First-principles data

Q: What does r2SCAN give for SrCd₂Sb₂ (strontium cadmium antimonide) in P3̄m1, no. 164 (on the lattice of SrCd2As2)?
A: The isotropic shear modulus μ (Hill approximation) is 22.53 GPa, the polycrystalline Young's modulus (Hill) is 62.14 GPa, the elastic modulus C11 is 133.6 GPa, the elastic modulus C12 is 75.67 GPa and the elastic modulus C13 is 61.53 GPa.

Q: What does PBEsol give for CsY₂TlTe₄ (cesium yttrium thallium telluride) in P6̄m2, no. 187 (+2.4% biaxial strain in the (0001) plane)?
A: The volume is 36.2 Å³/atom.

Task: estimate the PBEsol result for W₂AlPt intermetallic in Pmmm, no. 47.
Answer: ΔHf -0.15 eV per atom

Q: What does PBE0 give for Cd₂Mg₂Se₃Te in P3m1, no. 156?
A: The calculated Eg is 2.01 eV.

Task: estimate the r2SCAN result for Pb₅Se₅SnTe in P3m1, no. 156.
Answer: theoretical density 7.746 g/cm3, mean NN distance 3.076 Å, length of lattice vector a 4.391 Å and average distance from the Pb site to its 6 nearest neighbors 3.121 Å

Task: estimate the SevenNet-l3i5 (machine-learned potential) result for PuNi3 in Pm-3m.
Answer: vL (polycrystal) 4.221 km s⁻¹, S-wave velocity of the polycrystalline material 1.974 km s⁻¹ and Debye temperature from elastic constants 271.1 K

Q: What does PBEsol+DMFT give for AgCrTe2 in Cm (remark: not the ground state)?
A: The long-time d-shell moment in the paramagnet (maximum over sites) is 3.448 μB and the maximum equal-time d-shell moment is 3.644 μB.

Task: estimate the PET-MAD-S 1.6 (machine-learned potential) result for CuSnSb (copper tin antimonide) in I4mm, no. 107 (remark: doubtful: it includes the strain energy of another functional's geometry).
Answer: ΔHf 0.24 eV per atom